Computed values

Q: What does r2SCAN+rVV10 give for the (1 1 2) facet of CsPb (space group I4_1/acd) (remark: may be polar)?
A: The specific surface energy is 0.30 J/m².

Q: What does r²SCAN give for the (0 0 1) facet of KInH4 (space group Pnma)?
A: The specific surface energy is 0.13 J/m².

Q: What does r2SCAN+rVV10 give for the (1 0 3) facet of ZnGa2GeAs4 (space group I-42m)?
A: The specific surface energy is 0.94 J/m².

Q: What does r²SCAN give for the (0 0 1) facet of Ta3NbNi2 (space group Cmmm) (nonmagnetic calculation)?
A: The specific surface energy is 2.70 J/m².